Calculated properties

otherwise H-covered Ge(001) with a (2×1) reconstruction, reaction Si2H5* + H* → SiH2* + SiH4(g) (elimination from an adsorbed fragment; the group's SiH3 leaves with the other site's H, and its Si atom bonds to that site) at neighbouring atoms of two dimers in one row (Ge-Si2H5 and Ge-H), lateral cell area of 2.56 nm² by r2SCAN+rVV10 -> formed Si-Ge bond length in the final state (FS) 2.45 Å